According to DFT-PBE, Au2PTe3I2 [Pm] (remark: doubtful: the cell and its end members may not have kept one structure) has an energy relative to the composition-weighted average of AuTe2I and AuP2I in their Pmma forms of 15.95 meV atom⁻¹.